{"compound": "La3ScO6", "space_group": "P21/c, No. 14", "method": "HSE06 hybrid DFT", "calculated smallest direct band-gap energy Eg,dir [eV]": 5.95, "mass density [g/cm^3]": 6.10, "formation energy with respect to competing phases [meV atom⁻¹]": 94}